DFT results

compound	symmetry	functional	remark	average high-frequency dielectric constant	polarization-averaged long-wavelength refractive index
MgCu2HfTe4	I-42m	r2SCAN+D3(BJ)	doubtful	8.745	2.957